According to r2SCAN+rVV10, MgZnSn3O8 (space group Cm) has a theoretical widest gap near the Fermi level of 2.639 eV and a theoretical gap between filled and empty levels of 2.639 eV.
According to HISS, a Te-on-W substitution (Te_W) (6-fold site) in alpha-La2W2O9 (1 out of 4) has a theoretical widest gap near the Fermi level of 5.413 eV and a theoretical gap between filled and empty levels of 5.413 eV.
According to r2SCAN+D4+SOC, Cs3RbAg2P2 (space group Pm) has a theoretical widest gap near the Fermi level of 1.217 eV and a theoretical gap between filled and empty levels of 1.217 eV.
According to HSE06 hybrid DFT, As substituting for Cd in stannite Cu2CdSnS4 (space group I-42m) (1 in 4) has a theoretical widest gap near the Fermi level of 0.363 eV and a theoretical gap between filled and empty levels of 0.000 eV. In experiments on undoped Cu2CdSnS4 (I-42m), the band gap is 1.41 eV.